MoTeC₂Se₂ in P2/m / SevenNet-0 (machine-learned potential) (remark: doubtful: it relaxed to a cell whose proportions differ from the given one's by over 8%) / bulk modulus 73 GPa
SnNBr, sheet / r²SCAN / electron affinity 4.87 eV
MgRu₆As₂P₂ in Amm2 / PET-MAD-S 1.6 (machine-learned potential) / shear modulus (Hill average) 77.70 GPa / Young's modulus (Hill average) 206.4 GPa / Poisson's ratio (Hill average) 0.328 / longitudinal speed of sound in a polycrystal 5.835 km/s / transverse speed of sound in a polycrystal 2.952 km/s / elastic Debye temperature 406.2 K
ordered Hf₀.₇₅Ti₀.₂₅S₂ in P2/m / GLLB-SC / hole mass (harmonic mean over directions) 0.653 m_e
Ba₂PdHgO₄ in P4/mmm / PBEsol (remark: doubtful) / density of states within about 0.2 eV of the Fermi level 0.259 states/eV per atom
ZrWC2 in P-6m2, +2.4% uniaxial strain along [1-100], other dimensions held / PBEsol / mean distance to the nearest neighbour 2.243 Å / shortest distance from Zr to its first shell of neighbours 2.378 Å / longest distance from Zr to its first shell of neighbours 2.380 Å
Mo2SeTe3, sheet, -1% uniaxial strain along a shortest lattice vector / PBE / energy relative to the unstrained cell 1.063 meV/atom / uniaxial stress, positive in tension -0.888 N/m
ordered Zr₀.₅Ti₀.₅Si in P2₁/m / r²SCAN (remark: doubtful: it includes the strain energy of another functional's geometry) / formation energy -0.85 eV per atom